{"formula": "beta-Si3N4", "case": "(0001) slab, 5.9 Å slab", "xc": "PBE", "surface energy [J m-2]": 2.57, "experiment": "Si3N4 (phase not stated): mean surface energy 1.8 J/m² (clean powder surface)"}
{"formula": "tetragonal HfO2", "case": "La incorporated on the Hf sublattice (La_Hf), sublattice concentration 1/8", "xc": "PBEsol", "a [Å]": 3.633, "c lattice constant [Å]": 5.271, "average nearest-neighbor distance at the 4-coordinate dopant site [Å]": 2.411, "lattice volume change on a per-atom basis [%]": 7.458}
{"formula": "BaSrZrSnO6", "sg": "I4/mmm", "xc": "PBE0+D3(BJ)", "calculated E_g [eV]": 4.99}
{"formula": "BiSbTe3", "sg": "R3m", "xc": "HSE06", "calculated largest energy gap near the Fermi level [eV]": 0.551, "calculated HOMO-LUMO energy gap ΔE_HL [eV]": 0.551}
{"formula": "Ga3AsSb2", "sg": "P3m1", "case": "P incorporated on the Sb sublattice (P_Sb) (site 2 of 2), sublattice concentration 1/8", "xc": "PBEsol", "DOS within ~0.4 eV of E_F [states/eV per atom]": 0.046}
{"formula": "MoCrO4", "sg": "Cmmm", "case": "(100) slab, 13.0 Å slab", "xc": "PBE", "remark": "not the ground state", "DOS within ~0.2 eV of E_F [states/eV per atom]": 0.408, "spin polarization around the Fermi energy [%]": 59.83, "highest spin moment of any atom [μ_B]": 2.627}
{"formula": "Ca2NI", "sg": "R-3m", "xc": "LDA", "calculated E_g [eV]": 2.12}
{"formula": "BiSbSeTe2", "sg": "Cm", "case": "neutral Te vacancy (V_Te) (site 2 of 4), 30-atom supercell, referenced to the pure elements", "xc": "LAK", "remark": "doubtful: it includes the strain energy of another functional's geometry", "E_f [eV]": 0.93}